Calculated properties

platinum palladium nickel silicide (PtPd2NiSi4) (space group Pm, No. 6), neutral missing platinum atom (site 1 of 2), 32-atom cell
functional: vdW-DF2
N(E) within ~0.4 eV of EF: 0.294 states/eV per atom

ordered AlP0.25As0.75 (space group Cm, No. 8)
functional: PBE
a-axis length: 13.30 Å
b: 4.014 Å
lattice parameter c: 6.947 Å
theoretical density: 3.306 g/cc
average nearest-neighbor distance: 2.434 Å
lattice parameter β (conventional cell): 100.1 degrees